PBEsol gives BaPbZr2O6 [I4mm] (-0.8% biaxial strain in the (001) plane) a reciprocal of the direction-averaged inverse hole effective mass of 1.008 m0, a strain-induced change in total energy of 1.910 meV/atom and an avg. in-plane stress (+ = tension) of -2.324 GPa.
BLYP gives Ca$_{2}$F$_{12}$TaY [C222, No. 21] (remark: doubtful) a reciprocal of the direction-averaged inverse hole effective mass of 5.091 m0.
PBEsol gives ordered PbZr$_{0.5}$Ti$_{0.5}$O$_{3}$ [P4/mmm, No. 123] (remark: doubtful: the differences between the cells may be largely numerical noise or rounding) a reciprocal of the direction-averaged inverse hole effective mass of 1.642 m0.
PBEsol gives ordered Cd$_{0.4}$Zn$_{0.6}$S [R3m, No. 160] a reciprocal of the direction-averaged inverse hole effective mass of 0.405 m0.
PBEsol predicts that AgCl$_{2}$Li [R-3m, No. 166] has a reciprocal of the direction-averaged inverse hole effective mass of 0.964 m0.
LAK predicts that LaO$_{6}$Pb$_{2}$Ta [C2/m, No. 12] has a reciprocal of the direction-averaged inverse hole effective mass of 0.915 m0.
PBEsol predicts that LuScAl2O6 [P4/mmm] (on the lattice of LuYAl2O6) has a reciprocal of the direction-averaged inverse hole effective mass of 0.682 m0.
PBE predicts that Pb8S2Se3Te3 [Pm] has a reciprocal of the direction-averaged inverse hole effective mass of 0.544 m0.